tetragonal FeAlSn (space group I4mm), (001) biaxial strain, ε = +0.75% by vdW-DF-cx -> magnetic moment 0.3 μB/atom